r2SCAN+rVV10 gives the reaction Mo(CO)6 → Mo(CO)5* + CO at a full inhibitor layer of 1,2,4-triazole (bound by triazole + OH* → C2H2N3* + H2O; 3.4 per nm²), less one molecule per cell, on non-crystalline SiO₂ with 4.1 surface OH groups per square nanometer (A = 1.45 nm² per cell) (remark: not checked against measurements; one patch of a glass that a learned potential made; the slab has a lower form) an E_TS relative to the separated reactants of 1.08 eV, a ΔE‡ (from the adsorbed state) of 1.77 eV, a TS energy on the inhibited surface relative to that on the uninhibited surface, each at its best site of 0.71 eV, a reaction energy from the separated reactants to the adsorbed products of 0.67 eV and a reaction energy including product desorption, relative to the separated reactants of 0.99 eV.